* HoNiSb2 [P4/nmm]: r2SCAN first-step O2 uptake by mass 3.4 %
* Zn7Mn2O9 [Cm]: r2SCAN+U atomic volume 12 Å3/atom